Computed values

Calculations on KTlRhF6 (P312, No. 149) with r²SCAN shifted to the HSE06 gap yield a static refractive index n(0) of 2.78, an optical dielectric constant of 7.72, an optical birefringence (λ → ∞) of 1.354, a birefringence value (Δn) at λ = 589 nm of 1.582, an absorption threshold for vertical transitions at α = 1 μm⁻¹ of 1.02 eV and a calculated absorption onset relative to the band gap of 0.17 eV. Calculations on Ba2OClF (P3m1, No. 156) with r²SCAN+rVV10 shifted to the HSE06 gap yield a static refractive index n(0) of 1.73, an optical dielectric constant of 3.00, an index of refraction at 589 nm of 1.76, an optical birefringence (λ → ∞) of 0.024, a birefringence value (Δn) at λ = 589 nm of 0.025 and a νd of 40. Calculations on CsKZrSe3 (C2/c) with r²SCAN+rVV10 shifted to the HSE06 gap yield a static refractive index n(0) of 2.22, an optical dielectric constant of 4.92, an index of refraction at 589 nm of 2.43, an optical birefringence (λ → ∞) of 0.208, a birefringence value (Δn) at λ = 589 nm of 0.346 and an absorption threshold for vertical transitions at α = 1 μm⁻¹ of 2.56 eV. With r²SCAN+rVV10 shifted to the HSE06 gap, we obtain for KAs (P212121) a static refractive index n(0) of 2.62, an optical dielectric constant of 6.89, an index of refraction at 589 nm of 2.97, an optical birefringence (λ → ∞) of 0.502, a birefringence value (Δn) at λ = 589 nm of 0.286 and an absorption threshold for vertical transitions at α = 1 μm⁻¹ of 1.39 eV. Calculations on C14H20N6O8S2Zn (P-1, No. 2) with r²SCAN+rVV10 shifted to the HSE06 gap yield a static refractive index n(0) of 1.86, an optical dielectric constant of 3.44, an index of refraction at 589 nm of 1.98, an optical birefringence (λ → ∞) of 0.565, a birefringence value (Δn) at λ = 589 nm of 0.798 and an absorption threshold for vertical transitions at α = 1 μm⁻¹ of 2.87 eV. With r²SCAN shifted to the HSE06 gap, we obtain for Sr2PtO3 (Immm, No. 71) a static refractive index n(0) of 2.15, an optical dielectric constant of 4.63, an index of refraction at 589 nm of 2.24, an optical birefringence (λ → ∞) of 0.037, a birefringence value (Δn) at λ = 589 nm of 0.020 and an absorption threshold for vertical transitions at α = 1 μm⁻¹ of 3.22 eV. With r²SCAN+rVV10 shifted to the HSE06 gap, we obtain for CdGa2Te2Se2 (C2, No. 5) a static refractive index n(0) of 2.76, an optical dielectric constant of 7.64, an index of refraction at 589 nm of 3.14, an optical birefringence (λ → ∞) of 0.061, a birefringence value (Δn) at λ = 589 nm of 0.121 and an absorption threshold for vertical transitions at α = 1 μm⁻¹ of 2.16 eV. Calculations on CuSeCl (Cmce, No. 64) with r²SCAN+rVV10 shifted to the HSE06 gap yield a static refractive index n(0) of 4.34, an optical dielectric constant of 18.8, an optical birefringence (λ → ∞) of 2.680, a birefringence value (Δn) at λ = 589 nm of 2.208, an absorption threshold for vertical transitions at α = 1 μm⁻¹ of 1.13 eV and a calculated absorption onset relative to the band gap of 0.08 eV. Calculations on Li2SrNpBr8 (P-1, No. 2) with r²SCAN+rVV10 shifted to the HSE06 gap yield a static refractive index n(0) of 1.82, an optical dielectric constant of 3.30, an index of refraction at 589 nm of 1.87, an optical birefringence (λ → ∞) of 0.056, a birefringence value (Δn) at λ = 589 nm of 0.071 and a νd of 19. Calculations on Sr2UMoO6 (P21/c) with r²SCAN+U shifted to the HSE06 gap yield a static refractive index n(0) of 2.18, an optical dielectric constant of 4.75, an index of refraction at 589 nm of 2.31, an optical birefringence (λ → ∞) of 0.009, a birefringence value (Δn) at λ = 589 nm of 0.010 and an absorption threshold for vertical transitions at α = 1 μm⁻¹ of 2.71 eV. Experiment gives BeO (P63mc) a refractive index of 1.719 (hexagonal, 293 K), an electronic permittivity of 3 (wurtzite) and a size of the birefringence of 0.014 (single crystal). With r²SCAN shifted to the HSE06 gap, we obtain for bromellite (BeO) a static refractive index n(0) of 1.68, an optical dielectric constant of 2.81, an index of refraction at 589 nm of 1.69, an optical birefringence (λ → ∞) of 0.013, a birefringence value (Δn) at λ = 589 nm of 0.014 and a νd of 110. With r²SCAN+rVV10 shifted to the HSE06 gap, we obtain for FrAu3S2 (P-3m1, No. 164) a static refractive index n(0) of 2.42, an optical dielectric constant of 5.86, an index of refraction at 589 nm of 2.60, an optical birefringence (λ → ∞) of 0.218, a birefringence value (Δn) at λ = 589 nm of 0.304 and a νd of 9.2. With r²SCAN+rVV10 shifted to the HSE06 gap, we obtain for K2NpPuTe4 (P2/m) a static refractive index n(0) of 2.52, an optical dielectric constant of 6.37, an index of refraction at 589 nm of 2.53, an optical birefringence (λ → ∞) of 0.325, a birefringence value (Δn) at λ = 589 nm of 1.146 and an absorption threshold for vertical transitions at α = 1 μm⁻¹ of 1.74 eV. Calculations on C3H5N3O2 (Pna21) with r²SCAN+rVV10 shifted to the HSE06 gap yield a static refractive index n(0) of 1.65, an optical dielectric constant of 2.71, an index of refraction at 589 nm of 1.67, an optical birefringence (λ → ∞) of 0.207, a birefringence value (Δn) at λ = 589 nm of 0.220 and a νd of 44. Calculations on LiPaICl4 (C2/m, No. 12) with r²SCAN+rVV10 shifted to the HSE06 gap yield a static refractive index n(0) of 1.83, an optical dielectric constant of 3.36, an index of refraction at 589 nm of 1.87, an optical birefringence (λ → ∞) of 0.121, a birefringence value (Δn) at λ = 589 nm of 0.135 and a νd of 26. Calculations on MnSn2F6 (P-3m1, No. 164) with r²SCAN+U+rVV10 shifted to the HSE06 gap yield a static refractive index n(0) of 1.79, an optical dielectric constant of 3.21, an index of refraction at 589 nm of 1.84, an optical birefringence (λ → ∞) of 0.109, a birefringence value (Δn) at λ = 589 nm of 0.130 and a νd of 24.